Ca5 Ge1 P2 (Cmcm) was studied in DFT-r2SCAN, where its D_calc equals 2.68 g/cm^3, its E_hull (compound itself excluded from the hull) equals 22 meV/atom, its cohesive energy Ec equals 3.72 eV per atom and its DOS at EF equals 0.03 per eV per atom.
Co5Al (Cmmm) was studied in DFT-r2SCAN, where its average volume per atom equals 11.3 A^3/atom.
In2B (C2) was studied in DFT-r2SCAN, where its net spin moment equals 0.00 μ_B/atom.
Ga1 Hf3 Si1 Ta1 (C2) was studied in DFT-r2SCAN, where its formation energy equals -0.60 eV per atom.